DFT results

Al3P2Sb in P3m1; DFT-PBEsol; θ_D from elastic constants 393.1 K
MgZn3Se4 in P3m1; DFT-PBEsol; θ_D from elastic constants 257.4 K
MnAs4 in P-1; PET-OMat-S (machine-learned potential); θ_D from elastic constants 380.4 K
Ru3Ni in P-6m2; DFT-PBE; θ_D from elastic constants 497.0 K
Ag2Te in I4/mmm; DFT-r2SCAN; θ_D from elastic constants 59.72 K; vs measured: Ag2Te (α, monoclinic, P21/c): Debye temperature 150 K (80 K)
cubic WO3; PET-OMat-S (machine-learned potential); θ_D from elastic constants 588.4 K; vs measured: WO3 (phase not stated): Debye temperature 380 K (1 to 55 K, calorimetric, heat capacity)
Zn2SeTe in P3m1; AM05; θ_D from elastic constants 235.8 K
MgCdSn2O6 in R3; DFT-PBEsol; θ_D from elastic constants 446.7 K
InAl3O6 in R-3; DFT-r2SCAN; θ_D from elastic constants 748.0 K
galena (PbS) in Fm-3m, started as Pmmn; r²SCAN+rVV10; θ_D from elastic constants 233.1 K; vs measured: Debye temperature 227 K (cubic, single crystal)
Li2TaPO6 in R-3; DFT-PBE; θ_D from elastic constants 728.5 K
AuPt in P4/mmm; DFT-PBEsol; θ_D from elastic constants 187.8 K